Calculated properties

r2SCAN meta-GGA gives PbNb3S6 (P63/mcm) an ε′(633 nm) of 13 and an imaginary part of the relative permittivity at 633 nm of 8.4. r2SCAN meta-GGA predicts that Mo4W8V (R-3m, #166) has an ε′(633 nm) of 0.05 and an imaginary part of the relative permittivity at 633 nm of 27.